DFT results

kagome LuV<sub>6</sub>Sn<sub>6</sub>
functional: PBEsol with spin–orbit coupling
superconducting temperature at other mu star (0.10): 0.00 K
superconducting temperature at other mu star (0.16): 0.00 K

Mo<sub>2</sub>Zn<sub>9</sub>Ga<sub>3</sub> [P-3m1]
functional: r2SCAN
superconducting temperature at other mu star (0.10): 0.41 K
superconducting temperature at other mu star (0.16): 0.00 K

LiPtGa<sub>2</sub> [Fm-3m]
functional: r2SCAN
superconducting temperature at other mu star (0.10): 1.3 K
superconducting temperature at other mu star (0.16): 0.41 K

YbAuBi [P6<sub>3</sub>mc]
functional: r2SCAN
superconducting temperature at other mu star (0.10): 0.00 K
superconducting temperature at other mu star (0.16): 0.00 K

ZrTe<sub>4</sub> [P4/mcc]
functional: PBEsol with spin–orbit coupling
superconducting temperature at other mu star (0.10): 0.00 K
superconducting temperature at other mu star (0.16): 0.00 K

HfCuGe2 [P4/nmm]
functional: r2SCAN
superconducting temperature at other mu star (0.10): 1.2 K
superconducting temperature at other mu star (0.16): 0.25 K

TiP-type HfP
functional: r2SCAN
superconducting temperature at other mu star (0.10): 0.00 K
superconducting temperature at other mu star (0.16): 0.00 K

Pd3S [Cmcm]
functional: r2SCAN
superconducting temperature at other mu star (0.10): 0.00 K
superconducting temperature at other mu star (0.16): 0.00 K

KAu<sub>5</sub> [P6/mmm]
functional: r2SCAN
superconducting temperature at other mu star (0.10): 0.00 K
superconducting temperature at other mu star (0.16): 0.00 K

B2 YRh [Pm-3m]
functional: r2SCAN
superconducting temperature at other mu star (0.10): 0.00 K
superconducting temperature at other mu star (0.16): 0.00 K

Sc<sub>2</sub>MgGa<sub>2</sub> [P4/mbm]
functional: r2SCAN
superconducting temperature at other mu star (0.10): 0.88 K
superconducting temperature at other mu star (0.16): 0.13 K

LaNi2Al5 [Immm]
functional: r2SCAN
superconducting temperature at other mu star (0.10): 0.00 K
superconducting temperature at other mu star (0.16): 0.00 K

Sr<sub>2</sub>Au<sub>3</sub>ZnGe<sub>4</sub> [P-4m2]
functional: PBEsol with spin–orbit coupling
superconducting temperature at other mu star (0.10): 2.1 K
superconducting temperature at other mu star (0.16): 0.84 K

NiBi<sub>2</sub> [C2/m]
functional: r2SCAN
superconducting temperature at other mu star (0.10): 1.2 K
superconducting temperature at other mu star (0.16): 0.40 K

YScAu4 [P4/mmm]
functional: PBEsol with spin–orbit coupling
superconducting temperature at other mu star (0.10): 0.00 K
superconducting temperature at other mu star (0.16): 0.00 K

Nb<sub>2</sub>C [P-3m1]
functional: r2SCAN
superconducting temperature at other mu star (0.10): 0.00 K
superconducting temperature at other mu star (0.16): 0.00 K